1. AuZn₅ [P6̄2m, No. 189], (101̄0)-oriented surface, d_slab = 16.5 Å: DFT-r2SCAN vacuum work function 3.8 eV
2. Co2AuCu3Sn6 [P312], (11-20) surface, 3.5 Å film: DFT (LDA) vacuum work function 4.7 eV
3. Co3PtPd [R3m], (11-20) surface, 5.3 Å film: DFT-PBEsol vacuum work function 4.7 eV
4. Rh₅Ni, (110)-cut slab, parent-cubic {100} orientation, with a thickness of about 8 Å: DFT-r2SCAN vacuum work function 5.1 eV
5. Ti₂NbCo [P4/mmm, No. 123], (110)-oriented surface, d_slab = 6.4 Å: DFT (LDA) vacuum work function 3.8 eV
6. Ir₂NiGe₄, (001)-cut slab, thickness t ≈ 11 Å (ordered-cell indices): HISS vacuum work function 4.8 eV
7. Ta₂Mo₅ [R3̄m, No. 166], (101̄1)-oriented surface, d_slab = 3.8 Å: DFT-r2SCAN vacuum work function 4.1 eV
8. BaLa₂Co [P3̄m1, No. 164], (112̄0)-oriented surface, d_slab = 6.1 Å: DFT-PBEsol (remark: doubtful: this method may have relaxed the cell to another structure than the given one) vacuum work function 2.7 eV
9. TiMoGe4, (110) film, about 8 Å thick (on the ordered crystal's own axes), with Si for the outermost Ge: vdW-DF3-opt1 vacuum work function 4.5 eV
10. Fe₇Ni₂, (0001)-cut slab, approximately 7 Å thick, {111} in cubic notation, with cobalt replacing the outermost iron: DFT-HSE06 vacuum work function 4.1 eV
11. Ti₃Ir₂NiIn₂Al [Amm2, No. 38], (010)-oriented surface, d_slab = 6.3 Å: DFT-r2SCAN vacuum work function 4.5 eV
12. AuAg₄Zn₄ [I4/mmm, No. 139], (110)-oriented surface, d_slab = 12.4 Å: AM05 vacuum work function 4.1 eV
13. Y₈Zn₂In [C2/m, No. 12], (110)-oriented surface, d_slab = 14.4 Å: DFT (LDA) vacuum work function 2.2 eV
14. Ti₅Ru₆Al [Immm, No. 71], (001)-oriented surface, d_slab = 19.3 Å: r2SCAN+SOC vacuum work function 4.6 eV
15. TiV3 [Cmcm], (001) surface, 10.5 Å film: vdW-DF-cx vacuum work function 4.6 eV
16. ZrCu₃ [P6₃/mmc, No. 194], (0001)-oriented surface, d_slab = 10.4 Å: DFT-PBEsol vacuum work function 4.3 eV
17. MoNi₈ [I4/mmm, No. 139], (100)-oriented surface, d_slab = 14.9 Å: DFT-PBEsol (remark: doubtful: the cells may be in different spin or electronic states, so their differences needn't come from the stated change) vacuum work function 4.9 eV
18. orthorhombic CaNbO₃, (100)-oriented surface, d_slab = 8.5 Å: DFT-r2SCAN vacuum work function 2.9 eV
19. ytterbium hexaboride (YbB₆) [Pm3̄m, No. 221], (110)-oriented surface, d_slab = 14.5 Å: N12 vacuum work function 4.9 eV; vs observed: YbB6 (Pm-3m): work function = 3.13 eV (thermionic)
20. Ta₅Nb₄Pt [P4/mmm, No. 123], (110)-oriented surface, d_slab = 9.3 Å: DFT-PBEsol vacuum work function 4.7 eV
21. CaIrSn [P4/nmm], (100) surface, 4.4 Å film: DFT-PBEsol vacuum work function 3.5 eV
22. SnZnSSe, point defect Ga_{Zn} in a sheet, substituted fraction x = 1/9: DFT-r2SCAN (remark: doubtful) vacuum work function 3.9 eV
23. Sb2Te3, Pb substituting for Sb in a sheet, 12.5% Pb: DFT-r2SCAN (remark: doubtful) vacuum work function 5.2 eV
24. PdAuAgIn [I-4m2], (100) surface, 4.2 Å film: DFT-HSE06 vacuum work function 4.4 eV
25. Ni₂AgIn [P3̄m1, No. 164], (101̄0)-oriented surface, d_slab = 14.6 Å: SG4 vacuum work function 4.1 eV
26. CaAg₃Ga₃ [P2₁/m, No. 11], (010)-oriented surface, d_slab = 8.7 Å: OFR2 vacuum work function 3.8 eV
27. Zr₂AgIn [P4/mmm, No. 123], (110)-oriented surface, d_slab = 8.8 Å: r2SCAN+rVV10 vacuum work function 3.9 eV
28. Mg₂MnNi₃ [P6₃/mmc, No. 194], (101̄0)-oriented surface, d_slab = 8.4 Å: DFT-r2SCAN vacuum work function 3.9 eV
29. Hf₂Pt₃ [I4/mmm, No. 139], (001)-oriented surface, d_slab = 14.6 Å: DFT-r2SCAN vacuum work function 5.1 eV
30. BaPd2Au4 [I4/mmm], (100) surface, 10.5 Å film: DFT-PBEsol vacuum work function 4.6 eV
31. TiPo [P6₃/mmc, No. 194], (112̄0)-oriented surface, d_slab = 5.6 Å: DFT-PBEsol vacuum work function 3.9 eV
32. LaAg3Al [I4mm], (100) surface, 6.4 Å film: r2SCAN+SOC vacuum work function 3.4 eV